Computed values

HSE predicts that VBiTe (vanadium bismuth telluride) [#31] (remark: not the ground state) has a density of states N(E) averaged over approximately E_F ± 0.2 eV of 0.305 states/eV per atom, a spin polarization P close to the Fermi level of 64.65 % and a highest spin moment of any atom of 2.667 μ_B. r²SCAN predicts that InSn [P4/mmm] (at 2 GPa) has a density of states N(E) averaged over approximately E_F ± 0.2 eV of 0.472 states/eV per atom and a ⟨v_F⟩ of 12.34 10⁵ m/s. HISS+SOC predicts that MgAu2Al intermetallic [#194] has a density of states N(E) averaged over approximately E_F ± 0.2 eV of 0.182 states/eV per atom. AM05 gives Hf2ZrTiN4 [P-6m2] a density of states N(E) averaged over approximately E_F ± 0.2 eV of 0.271 states/eV per atom. r²SCAN predicts that In4GaP4Bi [#44] has a density of states N(E) averaged over approximately E_F ± 0.2 eV of 0.059 states/eV per atom. r2SCAN+rVV10 predicts that Sc3O (scandium oxide) [#182] has a density of states N(E) averaged over approximately E_F ± 0.2 eV of 1.262 states/eV per atom. r²SCAN gives TiPt2Se3Te3 [#156] a density of states N(E) averaged over approximately E_F ± 0.2 eV of 0.258 states/eV per atom. HSE gives α-ZrSi [Pnma] a density of states N(E) averaged over approximately E_F ± 0.2 eV of 0.164 states/eV per atom. LDA predicts that Ta2WAl3 [R-3m] (on the lattice of Hf2WAl3) has a density of states N(E) averaged over approximately E_F ± 0.2 eV of 0.698 states/eV per atom. vdW-DF-cx predicts that YTiB4 (yttrium titanium boride) [#71] has a density of states N(E) averaged over approximately E_F ± 0.2 eV of 0.257 states/eV per atom. r²SCAN gives TaMo3 intermetallic [#71] (+3% shear strain between [010] and [001]) a density of states N(E) averaged over approximately E_F ± 0.2 eV of 0.443 states/eV per atom, a ⟨v_F⟩ of 7.537 10⁵ m/s, an E_strain of 6.857 meV per atom and a τ of 4.575 GPa. rSCAN gives HfLuB4 (hafnium lutetium boride) [#47] a density of states N(E) averaged over approximately E_F ± 0.2 eV of 0.178 states/eV per atom. HSE predicts that Mg3In intermetallic [#194] (on the lattice of Ti3In) has a density of states N(E) averaged over approximately E_F ± 0.2 eV of 0.356 states/eV per atom. GGA-PBEsol gives TiFeCuIn intermetallic [#216] (remark: not the ground state) a density of states N(E) averaged over approximately E_F ± 0.2 eV of 0.712 states/eV per atom, a ⟨v_F⟩ of 2.988 10⁵ m/s, a spin polarization P close to the Fermi level of 4.13 %, a VRH shear modulus G of 47.86 GPa, a Hill-averaged Young's modulus of 128.8 GPa and an elastic stiffness constant C11 of 168.8 GPa. HSE predicts that BaRh2Sn intermetallic [#166] has a density of states N(E) averaged over approximately E_F ± 0.2 eV of 0.335 states/eV per atom and a ⟨v_F⟩ of 6.086 10⁵ m/s. GGA-PBEsol gives HfTiGeSi3 [#5] a density of states N(E) averaged over approximately E_F ± 0.2 eV of 0.336 states/eV per atom, a VRH shear modulus G of 103.5 GPa, a Hill-averaged Young's modulus of 249.9 GPa, an intraband plasma frequency ω_p (isotropic average) of 5.323 eV, a product of resistivity and electron mean free path, averaged over directions of 12.54 10⁻¹⁶ Ω m² and an isotropic Poisson ratio (VRH) of 0.207. HSE gives ZrTiAg2Cu2In2 [#115] (on the lattice of ZrTiPd2Cu2In2) a density of states N(E) averaged over approximately E_F ± 0.2 eV of 0.386 states/eV per atom. r2SCAN+rVV10 predicts that TiFeNiSi2 (titanium iron nickel silicide) [#119] has a density of states N(E) averaged over approximately E_F ± 0.2 eV of 0.572 states/eV per atom. r²SCAN gives Ge2Sn [#119] a density of states N(E) averaged over approximately E_F ± 0.2 eV of 0.030 states/eV per atom. HSE predicts that NbPd3 intermetallic [#194] has a density of states N(E) averaged over approximately E_F ± 0.2 eV of 0.420 states/eV per atom. HSE gives Nb [#70] (+1.5% biaxial strain in the (010) plane, other dimensions held) a density of states N(E) averaged over approximately E_F ± 0.2 eV of 0.927 states/eV per atom, a ⟨v_F⟩ of 6.194 10⁵ m/s, an E_strain of 10.18 meV per atom and an avg. in-plane stress (+ = tension) of 5.623 GPa. LDA+U predicts that Cs2AgPbF6 (cesium silver lead fluoride) [#225] has a density of states N(E) averaged over approximately E_F ± 0.2 eV of 0.150 states/eV per atom. r2SCAN+rVV10 predicts that Ca2RhNiGe2 (calcium rhodium nickel germanide) [#115] has a density of states N(E) averaged over approximately E_F ± 0.2 eV of 0.856 states/eV per atom. SCAN gives Zr4MgSn intermetallic [#97] a density of states N(E) averaged over approximately E_F ± 0.2 eV of 0.965 states/eV per atom. r²SCAN predicts that AuCu intermetallic [#221] has a density of states N(E) averaged over approximately E_F ± 0.2 eV of 0.274 states/eV per atom, a ⟨v_F⟩ of 13.03 10⁵ m/s and an energy relative to the I41/amd phase of -13.84 meV per atom. r2SCAN+D3(BJ)-ATM gives ZrTiMoPd [F-43m] a density of states N(E) averaged over approximately E_F ± 0.2 eV of 0.441 states/eV per atom, a ⟨v_F⟩ of 3.825 10⁵ m/s, an intraband plasma frequency ω_p (isotropic average) of 3.388 eV and a product of resistivity and electron mean free path, averaged over directions of 19.21 10⁻¹⁶ Ω m². WC predicts that ScHfP2 (scandium hafnium phosphide) [#166] has a density of states N(E) averaged over approximately E_F ± 0.2 eV of 0.359 states/eV per atom and a ⟨v_F⟩ of 6.720 10⁵ m/s. r2SCAN+SOC gives Sc4As3S [#65] (-2% biaxial strain in the (001) plane) a density of states N(E) averaged over approximately E_F ± 0.2 eV of 0.226 states/eV per atom, an E_strain of 10.43 meV per atom and an avg. in-plane stress (+ = tension) of -4.336 GPa. HSE12s predicts that In7Sb2 (indium antimonide) [#162] (remark: doubtful) has a density of states N(E) averaged over approximately E_F ± 0.2 eV of 0.419 states/eV per atom. SCAN+rVV10 predicts that Ir3Zn intermetallic [#123] has a density of states N(E) averaged over approximately E_F ± 0.2 eV of 0.587 states/eV per atom and a ⟨v_F⟩ of 5.758 10⁵ m/s. BEEF-vdW gives Ag2Tl [Cm] a density of states N(E) averaged over approximately E_F ± 0.2 eV of 0.419 states/eV per atom. GGA-PBEsol gives PbSiCSn [#160] a density of states N(E) averaged over approximately E_F ± 0.2 eV of 0.293 states/eV per atom, a ⟨v_F⟩ of 8.705 10⁵ m/s, a VRH shear modulus G of 16.22 GPa, a Hill-averaged Young's modulus of 44.43 GPa, an elastic stiffness constant C11 of 110.7 GPa and an elastic stiffness constant C12 of 48.37 GPa.